Simulation summary

crystal  symmetry  case  experimental value  theory  remark  result
GeHfO3  R3m  -  -  DFT-PBEsol  -  computed smallest direct gap 3.580 eV
CsBeAs  P63/mmc, no. 194  -  -  GW (G0W0@PBE)  -  computed smallest direct gap 1.540 eV
Ag2SiSe3  P21/c, no. 14  -1.2% uniaxial strain along [010]  -  EV93  -  computed smallest direct gap 1.375 eV
TiPdGe  F-43m, no. 216  -  -  TASK  -  computed smallest direct gap 1.649 eV
Cd8SeTe7  P-42m, no. 111  -  -  hybrid DFT (HSE06)  -  computed smallest direct gap 1.579 eV
BaLaAgS3  Cmcm  +3% uniaxial strain along [001], other dimensions held  -  hybrid DFT (HSE06)  -  computed smallest direct gap 2.972 eV; energy relative to the unstrained cell 5.642 meV/atom; uniaxial stress, positive in tension 2.178 GPa
Ag3NbS2TeSe  Cm, no. 8  +1% biaxial strain in the (001) plane  -  DFT-PBEsol  -  computed smallest direct gap 1.715 eV
Cd4ZnSTe4  R3m, no. 160  -1.5% biaxial strain in the (11-20) plane  -  hybrid DFT (HSE06)  -  computed smallest direct gap 1.174 eV; energy relative to the unstrained cell 3.400 meV/atom; mean in-plane stress, positive in tension -1.137 GPa
gallium monoxide  Immm, no. 71  -  -  DD-r²SCANH  -  computed smallest direct gap 3.762 eV
YGaAl2N4  Pmm2, no. 25  -  -  DFT-PBEsol  -  computed smallest direct gap 2.492 eV
aluminium sulphide  Pbcn, no. 60  -  Al2S3 (α, P61): band gap = 4.1 eV (300 K)  DFT-PBEsol  -  computed smallest direct gap 2.821 eV
cristobalite-type germanium oxide  P41212, no. 92  -1.5% biaxial strain in the (100) plane  unstrained GeO2 (rutile, P42/mnm): optical gap = 5.35 eV (direct-allowed transition)  DFT (r2SCAN)  -  computed smallest direct gap 4.194 eV
ScAlN2  R3m, no. 160  +3% biaxial strain in the (0001) plane  -  hybrid DFT (HSE06)  -  computed smallest direct gap 4.242 eV
KNbSe2  P63/mmc, no. 194  on the lattice of KNbS2  -  hybrid DFT (HSE06)  -  computed smallest direct gap 1.817 eV
LaInS2  R-3m, no. 166  -  -  TM  -  computed smallest direct gap 1.816 eV
BeZn4Se2Te3  Cm  at 3 GPa  -  GW (G0W0@HSE06)  -  computed smallest direct gap 2.892 eV
Mg6HfO8  Fm-3m, no. 225  on the lattice of Mg6GeO8  -  DFT (r2SCAN)  -  computed smallest direct gap 5.898 eV
SrSe  P63/mmc  on the lattice of SrTe  unstrained SrSe (phase not stated): smallest direct gap = 4.47 eV (2 K, at X)  hybrid DFT (HSE06)  -  computed smallest direct gap 2.845 eV
SrHOBr  P63mc, no. 186  on the lattice of SrHOCl  -  hybrid DFT (HSE06)  -  computed smallest direct gap 6.218 eV
RuAl2  Fddd, no. 70  +1.5% uniaxial strain along [010], other dimensions held  -  evGW0@r²SCAN  -  computed smallest direct gap 1.525 eV
Rb3RhH6  Fm-3m, no. 225  -0.8% uniaxial strain along [110]  -  hybrid DFT (HSE06)  -  computed smallest direct gap 4.599 eV
Cu2TiF6  P-31m, no. 162  -  -  DFT-PBEsol  -  computed smallest direct gap 0.887 eV
In4AlSb5  I-4m2, no. 119  -  -  hybrid DFT (HSE06)  -  computed smallest direct gap 0.612 eV
Ge3Si  P-4m2  -1.5% uniaxial strain along [001]  -  r²SCAN0  -  computed smallest direct gap 1.788 eV
In3Al3As2Sb4  P3m1, no. 156  -  -  r²SCANh  -  computed smallest direct gap 0.369 eV
inverse spinel magnesium orthotitanate  Imma, no. 74  -  -  mBJ  -  computed smallest direct gap 3.894 eV
Au2Ga2SSe3  C2, no. 5  -  -  hybrid DFT (HSE06)  doubtful: this method may have relaxed the cell to another structure than the given one  computed smallest direct gap 1.908 eV; hole mass (harmonic mean over directions) 0.513 m_e
Ge3Si2  I41/amd  -  -  mTASK  -  computed smallest direct gap 1.145 eV
HgZn3TeSe3  Pm, no. 6  -  -  DFT (r2SCAN)  -  computed smallest direct gap 0.851 eV
SrBi2O4  C2/m, no. 12  +0.75% biaxial strain in the (100) plane  -  PBE0+SOC  -  computed smallest direct gap 4.346 eV
LaLu3N2Se2F2  Cm  -0.5% biaxial strain in the (010) plane  -  hybrid DFT (HSE06)  -  computed smallest direct gap 2.812 eV
Sr4Sb2O  I4mm, no. 107  +2% uniaxial strain along [001]  -  DFT-PBEsol  -  computed smallest direct gap 1.004 eV